compound; symmetry; method; result
LaAl5; P6/mmm, No. 191; r²SCAN; "lightness (L*) 86; a* value -1; CIELAB b* 0.00; CIELAB chroma 1"
Dy5Pd2In4; Pbam, No. 55; r²SCAN; compression modulus 74 GPa
RbCaBrCl2; P4/mmm, No. 123; r2SCAN+rVV10 shifted to the HSE06 gap; "direct absorption onset at α = 1 μm⁻¹ 6.24 eV; theoretical offset of the absorption onset above the band gap 0.31 eV; direct absorption onset at α = 10 μm⁻¹ 6.78 eV; direct absorption coefficient at 589 nm 0.00 per μm; ideal solar cell efficiency for a 0.5 μm thick absorber with direct absorption only 0.0 %"
Ti3Au5; P4/mmm; r²SCAN; distance between the nearest titanium and gold atoms 2.80 angstrom
Rh3IrZn2; P4/mmm, No. 123; r²SCAN; "volume-normalized absorption cross section of a small nanosphere in water (400–700 nm) 11 μm²/μm³; volume-normalized absorption cross section of a small nanosphere in water (700–1350 nm) 2.8 μm²/μm³"
TiNbCP; P63mc; r²SCAN; "interband contribution to ε_2 at 0.5 eV 61; interband contribution to ε_2 at 0.75 eV 49; interband contribution to ε_2 at 1 eV 41; interband contribution to ε_2 at 1.25 eV 32; interband contribution to ε_2 at 1.5 eV 27; interband contribution to ε_2 at 2 eV 19"
Rb2V4O9; P42/m; HSE06; magnitude of the largest V magnetic moment within atomic spheres 0.69 μ_B
CuAuO2; R-3m, No. 166; r²SCAN; abs(m_spin) on Cu (SOC) 0.88 μ_B
Fr2MnI5; I4mm; r2SCAN+U+rVV10; net spin moment 0.50 Bohr magnetons per atom
Ti4V3; P21/m; r²SCAN; "Ti 3d orbital occupancy per atom 3.0; barycentre of the filled part of the Ti 3d band referenced to the Fermi energy -1.30 eV; V 3d orbital occupancy per atom 3.9; barycentre of the filled part of the V 3d band referenced to the Fermi energy -1.47 eV"
SrIr2Al2; P4/nmm, No. 129; r²SCAN; ρλ product along the least favorable axis 44.4 ×10⁻¹⁶ Ω m²
Tb4Ni10Ga21; C2/m, No. 12; r²SCAN; "Tb 5d orbital occupancy per atom 2.5; barycentre of the filled part of the Tb 5d band referenced to the Fermi energy -2.99 eV; Ni 3d orbital occupancy per atom 8.9; barycentre of the filled part of the Ni 3d band referenced to the Fermi energy -2.15 eV; Ga 4s orbital occupancy per atom 1.1; barycentre of the filled part of the Ga 4s band referenced to the Fermi energy -6.74 eV"